Computed values

4H hexagonal CaZrO3, stress-free, space group P31c / r2SCAN+rVV10 (remark: not checked against measurements; the 4H hexagonal cell's phonons weren't tested) / mean bond length of Ca: 2.367 Å / effective coordination number of Ca: 5.3 / mean bond length of Zr: 2.101 Å / effective coordination number of Zr: 5.8